Simulation summary

crystal, system, functional, remark, activation barrier (from the adsorbed state) [eV], transition-state energy (relative to the separated reactants) [eV], reverse barrier (from the adsorbed products) [eV]
α-cristobalite SiO2(101) slab with 4.9 single Si–OH groups per square nanometer of surface, "reaction O-AlH2(NMe3)* + NH3 → O-AlH(NH2)(NMe3)* + H2 (co-reactant's ligand exchange; following O-H* + AlH3(NMe3) → O-AlH2(NMe3)* + H2; the grafted Al is bonded to one O of the surface), 1.63 nm² cell", rev-vdW-DF2//r2SCAN+rVV10, r2SCAN+rVV10 missed its lab check on barriers; a barrierless path may exist, 0.48, -0.20, 0.81